Calculated properties

With r²SCAN+rVV10, we obtain for the band of the antisymmetric C-H stretch of CH3 bonded to Si (6 modes per cell) at the reacting site before the step O-SiMe3* + Al2Me6 → O-Al2Me5* + SiMe4 (earlier: SiMe3(NMe2) binds at O-H and loses NMe2 as HNMe2) on α-cristobalite SiO2(101) surface with 4.9 single silanol groups per nm² (in-plane cell area of 1.6 nm²) a mean length of the stretching bonds of 1.095 Å and a Cartesian force constant between the bond's two atoms (along the bond) of 30.0 eV/Å².